Calculated properties

1. amorphous In-Zn-O with In:Zn = 1:5, O atom (bonded to 2 In and 2 Zn; 2.86 Å from the defect) at interstitial H (charge +1; as a hydroxyl; nearest metals Zn at 2.3 Å, Zn at 2.4 Å, In at 2.5 Å, In at 2.7 Å and Zn at 2.9 Å): LAK on r2SCAN geometries (remark: such values missed their lab check; a learned potential made the glass) quadrupole coupling C_Q of ¹⁷O 4.17 MHz
2. amorphous In-Ga-O with In:Ga = 1:2, O atom (bonded to 3 Ga; 2.79 Å from the defect) at an O vacancy holding one H (charge -1; as H on metal; the missing O was bonded to 1 In and 3 Ga; nearest metals Ga at 1.7 Å, Ga at 1.9 Å, Ga at 2.2 Å, In at 2.5 Å and Ga at 3.4 Å): HSE06 on r2SCAN geometries (remark: such values missed their lab check; a learned potential made the glass; it may ionize in a larger cell; metals trap two of the electrons, and in HSE06 such forms are almost never as stable as charge +1) quadrupole coupling C_Q of ¹⁷O -5.15 MHz
3. amorphous Ga-Zn-O with Ga:Zn = 1:2, O atom (bonded to 3 Zn at 1.86 to 1.91 Å), defect-free, quenched sample 5: r2SCAN (remark: such values missed their lab check; a learned potential made the glass) quadrupole coupling C_Q of ¹⁷O 4.62 MHz, field-gradient asymmetry η 0.32
4. amorphous In-Ga-O with In:Ga = 1:5, O atom (bonded to 3 Ga; 3.46 Å from the defect) at an O vacancy with one H 2.2 Å away (charge -1; as H on metal; the missing O was bonded to 3 Ga; the metals nearest to the vacant site are Ga at 1.5 Å, Ga at 1.6 Å, Ga at 2.2 Å, In at 3.2 Å and Ga at 3.4 Å): LAK on r2SCAN geometries (remark: such values missed their lab check; a learned potential made the glass; metals trap two of the electrons, and in HSE06 such forms are almost never as stable as charge +1) quadrupole coupling C_Q of ¹⁷O 4.88 MHz
5. amorphous In-Zn-O with In:Zn = 5:1, O atom (of a hydroxyl; neighbours In at 2.17 Å (which has 5 O), In at 2.30 Å (5 O), In at 2.36 Å (5 O); H at 0.970 Å; 0.97 Å from the defect) at two interstitial H from a split H2 (charge 0; as one H on metal and a hydroxyl; the metals nearest to either H are In at 1.8 Å, Zn at 2.3 Å, Zn at 2.4 Å, In at 2.8 Å and In at 2.8 Å): LAK on r2SCAN geometries (remark: such values missed their lab check; a learned potential made the glass) quadrupole coupling C_Q of ¹⁷O -6.48 MHz, field-gradient asymmetry η 0.22
6. amorphous Ga-Zn oxide (Ga:Zn = 1:1), O atom (bonded to 2 Ga and 2 Zn at 1.85 to 2.40 Å), defect-free, quenched sample 5: HSE06 on r2SCAN geometries (remark: such values missed their lab check; a learned potential made the glass; the sign means little, as η is near 1) quadrupole coupling C_Q of ¹⁷O -4.06 MHz
7. amorphous Ga-Zn-O with Ga:Zn = 5:1, O atom (bonded to 2 Ga and 1 Zn; 2.78 Å from the defect) at an O vacancy (charge 0; the missing O was bonded to 3 Ga; nearest metals Ga at 1.6 Å, Ga at 1.7 Å, Ga at 2.1 Å, Zn at 2.8 Å and Ga at 3.0 Å): HSE06 on r2SCAN geometries (remark: such values missed their lab check; a learned potential made the glass) quadrupole coupling C_Q of ¹⁷O -6.58 MHz
8. amorphous Ga-Zn-O with Ga:Zn = 2:1, O atom (bonded to 2 Ga and 1 Zn; 2.95 Å from the defect) at an O vacancy holding one H (charge +1; as H on metal; the missing O was bonded to 2 Ga and 2 Zn; nearest metals Zn at 1.9 Å, Ga at 1.9 Å, Zn at 2.4 Å, Ga at 2.4 Å and Zn at 3.4 Å): HSE06 on r2SCAN geometries (remark: such values missed their lab check; a learned potential made the glass) quadrupole coupling C_Q of ¹⁷O -5.37 MHz
9. amorphous Ga-Zn oxide (Ga:Zn = 1:5), O atom (bonded to 1 Ga and 3 Zn at 1.82 to 2.12 Å), defect-free, quenched sample 5: r2SCAN (remark: such values missed their lab check; a learned potential made the glass) quadrupole coupling C_Q of ¹⁷O -3.67 MHz, field-gradient asymmetry η 0.27
10. amorphous In-Ga-O with In:Ga = 2:1, O atom (bonded to 3 In and 1 Ga; 3.76 Å from the defect) at an O vacancy holding one H (charge -1; as H on metal; the missing O was bonded to 2 In and 1 Ga; nearest metals Ga at 1.9 Å, In at 2.1 Å, In at 2.3 Å, In at 3.2 Å and Ga at 3.3 Å): r2SCAN (remark: such values missed their lab check; a learned potential made the glass; metals trap two of the electrons, and in HSE06 such forms are almost never as stable as charge +1) quadrupole coupling C_Q of ¹⁷O -1.39 MHz, field-gradient asymmetry η 0.64
11. amorphous In-Ga-Zn oxide (In:Ga:Zn = 3:2:1), O atom (bonded to 2 In and 2 Ga at 1.85 to 2.42 Å), defect-free, quenched sample 6: HSE06 on r2SCAN geometries (remark: such values missed their lab check; a learned potential made the glass) quadrupole coupling C_Q of ¹⁷O 3.94 MHz
12. amorphous form of Ga2O3, O atom (bonded to 3 Ga; 2.76 Å from the defect) at an O vacancy (charge +2; the missing O was bonded to 3 Ga; nearest metals Ga at 1.7 Å, Ga at 2.0 Å, Ga at 2.8 Å, Ga at 3.3 Å and Ga at 3.3 Å): HSE06 on r2SCAN geometries (remark: such values missed their lab check; a learned potential made the glass; includes a lasting rearrangement of the glass) quadrupole coupling C_Q of ¹⁷O 4.17 MHz
13. amorphous In-Ga-O with In:Ga = 1:1, O atom (bonded to 2 In and 1 Ga at 1.80 to 2.21 Å), defect-free, quenched sample 8: HSE06 on r2SCAN geometries (remark: such values missed their lab check; a learned potential made the glass; the sign means little, as η is near 1) quadrupole coupling C_Q of ¹⁷O 4.71 MHz
14. amorphous In-Zn-O with In:Zn = 2:1, O atom (bonded to 3 In and 1 Zn; 2.97 Å from the defect) at interstitial H (charge -1; as a hydroxyl; nearest metals In at 2.4 Å, In at 2.7 Å, In at 2.7 Å, In at 2.8 Å and Zn at 2.8 Å): HSE06 on r2SCAN geometries (remark: such values missed their lab check; a learned potential made the glass; the structure isn't a minimum in HSE06; it may ionize in a larger cell; metals trap two of the electrons, and in HSE06 such forms are almost never as stable as charge +1) quadrupole coupling C_Q of ¹⁷O -1.91 MHz
15. amorphous In-Ga-O with In:Ga = 3:1, O atom (bonded to 2 In and 2 Ga; 2.71 Å from the defect) at interstitial H (charge -1; as H on metal; nearest metals Ga at 1.6 Å, In at 2.3 Å, In at 3.0 Å, Ga at 3.4 Å and In at 3.5 Å): r2SCAN (remark: such values missed their lab check; a learned potential made the glass; usually not the lowest form at this charge; includes a lasting rearrangement of the glass; the sign means little, as η is near 1) quadrupole coupling C_Q of ¹⁷O -2.47 MHz, field-gradient asymmetry η 0.93
16. amorphous In-Ga-Zn-O (In:Ga:Zn = 1:2:1), O atom (bonded to 2 In and 2 Ga; 3.54 Å from the defect) at an O vacancy holding two H (charge +2; as one H on metal and a hydroxyl; the missing O was bonded to 2 In, 1 Ga and 1 Zn; nearest metals Zn at 2.0 Å, In at 2.2 Å, In at 2.3 Å, Ga at 2.5 Å and In at 3.4 Å): LAK on r2SCAN geometries (remark: such values missed their lab check; a learned potential made the glass) quadrupole coupling C_Q of ¹⁷O 1.95 MHz
17. amorphous In-Ga-Zn-O (In:Ga:Zn = 1:4:1), O atom (bonded to 3 Ga; 3.38 Å from the defect) at an O vacancy holding one H (charge -1; as H on metal; the missing O was bonded to 1 In and 2 Ga; nearest metals In at 1.8 Å, Ga at 1.8 Å, Ga at 2.4 Å, Ga at 3.2 Å and Ga at 3.3 Å): r2SCAN (remark: such values missed their lab check; a learned potential made the glass; metals trap two of the electrons, and in HSE06 such forms are almost never as stable as charge +1; the sign means little, as η is near 1) quadrupole coupling C_Q of ¹⁷O 4.14 MHz, field-gradient asymmetry η 0.94
18. amorphous In-Ga-Zn-O (In:Ga:Zn = 2:3:1), O atom (bonded to 1 In and 2 Ga at 1.86 to 2.12 Å), defect-free, quenched sample 6: HSE06 on r2SCAN geometries (remark: such values missed their lab check; a learned potential made the glass) quadrupole coupling C_Q of ¹⁷O 3.24 MHz
19. a-InGaZnO4 at a low density of 5.53 g/cm³, O atom (bonded to 1 Ga and 2 Zn; 3.72 Å from the defect) at an O vacancy with one H 3.2 Å away (charge -1; as H on metal; the missing O was bonded to 3 In and 1 Ga; the metals nearest to the vacant site are Zn at 1.4 Å, In at 1.8 Å, In at 2.3 Å, Ga at 3.0 Å and Ga at 3.5 Å): LAK on r2SCAN geometries (remark: such values missed their lab check; a learned potential made the glass; metals trap two of the electrons, and in HSE06 such forms are almost never as stable as charge +1; includes a lasting rearrangement of the glass) quadrupole coupling C_Q of ¹⁷O 5.03 MHz
20. amorphous In-Zn-O with In:Zn = 1:2, O atom (bonded to 1 In and 3 Zn; 3.78 Å from the defect) at an O vacancy (charge +2; the missing O was bonded to 4 Zn; nearest metals Zn at 2.0 Å, Zn at 2.1 Å, Zn at 2.3 Å, Zn at 2.5 Å and Zn at 3.5 Å): r2SCAN (remark: such values missed their lab check; a learned potential made the glass; includes a lasting rearrangement of the glass) quadrupole coupling C_Q of ¹⁷O -3.04 MHz, field-gradient asymmetry η 0.74